First-principles data

| Formula | Symmetry | System | Functional | Local spin population from Voronoi analysis [electrons] |
|---|---|---|---|---|
| zinc-blende SiGe | F-43m | B on Si's site next to a vacancy of Si, an ordered alloy, charge -1, spin 1, about Cs symmetry, nucleus: Si with 4 Ge at 2.40 to 2.41 Å, 6.19 Å from the atom with the most spin, mean of 2 alike | DD-PBE0 on HSE06 geometries | 0.018 |